Simulation summary

Task: estimate the mBEEF result for tetragonal Pt4S (P-421c).
Answer: density of states within about 0.4 eV of the Fermi level 0.596 states/eV per atom

Task: estimate the r2SCAN+SOC result for L12 Ga3Sc (Pm-3m).
Answer: density of states within about 0.4 eV of the Fermi level 0.354 states/eV per atom